Ta5Pd (101) (P4/mmm, No. 123), t_film = 12.4 Å
functional: PBEsol
specific surface energy: 2.74 J/m^2

CoAu3Al6 (11-20) (P3m1, No. 156), t_film = 8.5 Å
functional: BEEF-vdW
remark: doubtful: it includes the strain energy of another functional's geometry
specific surface energy: 1.06 J/m^2

Ag5In2Sn2 (010) (P-1, No. 2), t_film = 15.2 Å
functional: HISS
remark: doubtful: it includes the strain energy of another functional's geometry
specific surface energy: 0.52 J/m^2

BeCu2I4 (101) (I-42m, No. 121), t_film = 5.3 Å
functional: WC
remark: doubtful: it includes the strain energy of another functional's geometry
specific surface energy: 0.11 J/m^2